First-principles data

DFT-r2SCAN predicts that Y5BiP4 [R-3m] has a DOS(E_F) of 0.17 per eV per atom.